Simulation summary

When Rb2NdErTe4 (rubidium neodymium erbium telluride) (space group No. 10) is calculated with r2SCAN+rVV10 shifted to the HSE06 gap, the refractive index at long wavelengths is 2.48, the electronic permittivity is 6.17, the refractive index at 589 nm is 2.81, the birefringence at long wavelengths is 0.166, the birefringence at 589 nm is 0.314 and the onset of direct absorption at 1 per μm is 2.64 eV.

We ran r2SCAN shifted to the HSE06 gap on CsBiCuF6 (space group P1) and found that its refractive index at long wavelengths is 1.49, its electronic permittivity is 2.23, its refractive index at 589 nm is 1.50, its birefringence at long wavelengths is 0.043, its birefringence at 589 nm is 0.046 and its Abbe number is 69.

We ran r2SCAN shifted to the HSE06 gap on Na3RhF7 (sodium rhodium fluoride) (space group No. 8) and found that its refractive index at long wavelengths is 1.60, its electronic permittivity is 2.56, its refractive index at 589 nm is 1.93, its birefringence at long wavelengths is 0.155, its birefringence at 589 nm is 0.775 and its onset of direct absorption at 1 per μm is 2.15 eV.

We ran r2SCAN shifted to the HSE06 gap + spin-orbit coupling on 2H-tungsten ditelluride and found that its refractive index at long wavelengths is 3.81, its electronic permittivity is 14.5, its refractive index at 589 nm is 4.21, its birefringence at long wavelengths is 0.790, its birefringence at 589 nm is 0.647 and its onset of direct absorption at 1 per μm is 1.14 eV.

We ran r2SCAN+rVV10 shifted to the HSE06 gap on C16H12N2 (space group P21/c) and found that its refractive index at long wavelengths is 2.05, its electronic permittivity is 4.20, its refractive index at 589 nm is 2.24, its birefringence at long wavelengths is 0.801, its birefringence at 589 nm is 1.095 and its onset of direct absorption at 1 per μm is 2.95 eV.

We ran r2SCAN+rVV10 shifted to the HSE06 gap on NaCd2ScCl8 (sodium cadmium scandium chloride) (space group No. 10) and found that its refractive index at long wavelengths is 1.83, its electronic permittivity is 3.35, its refractive index at 589 nm is 1.87, its birefringence at long wavelengths is 0.040, its birefringence at 589 nm is 0.042 and its Abbe number is 30.

When Be2Ge2AsP3 (space group No. 5) is calculated with r2SCAN shifted to the HSE06 gap, the refractive index at long wavelengths is 3.10, the electronic permittivity is 9.59, the refractive index at 589 nm is 3.42, the birefringence at long wavelengths is 0.052, the birefringence at 589 nm is 0.085 and the onset of direct absorption at 1 per μm is 2.74 eV.

When C12H22O2 (space group No. 4) is calculated with r2SCAN+rVV10 shifted to the HSE06 gap, the refractive index at long wavelengths is 1.60, the electronic permittivity is 2.56, the refractive index at 589 nm is 1.62, the birefringence at long wavelengths is 0.041, the birefringence at 589 nm is 0.046 and the Abbe number is 55.

When K3Bi5Cu2S10 (potassium bismuth copper sulfide) (space group No. 58) is calculated with r2SCAN+rVV10 shifted to the HSE06 gap, the refractive index at long wavelengths is 2.90, the electronic permittivity is 8.40, the refractive index at 589 nm is 3.26, the birefringence at long wavelengths is 0.160, the birefringence at 589 nm is 0.262 and the onset of direct absorption at 1 per μm is 1.79 eV.

We ran r2SCAN+rVV10 shifted to the HSE06 gap on C20H26Cl4F2N8P4 (space group P-1) and found that its refractive index at long wavelengths is 1.73, its electronic permittivity is 3.00, its refractive index at 589 nm is 1.76, its birefringence at long wavelengths is 0.142, its birefringence at 589 nm is 0.158 and its Abbe number is 36.

We ran r2SCAN+rVV10 shifted to the HSE06 gap on Cs2FeTiS4 (space group Fddd) and found that its refractive index at long wavelengths is 2.07, its electronic permittivity is 4.30, its refractive index at 589 nm is 2.37, its birefringence at long wavelengths is 0.368, its birefringence at 589 nm is 0.948 and its onset of direct absorption at 1 per μm is 2.28 eV.

We ran r2SCAN+rVV10 shifted to the HSE06 gap on Rb2LiGeBr5 (space group No. 36) and found that its refractive index at long wavelengths is 1.91, its electronic permittivity is 3.65, its refractive index at 589 nm is 1.98, its birefringence at long wavelengths is 0.061, its birefringence at 589 nm is 0.071 and its Abbe number is 17.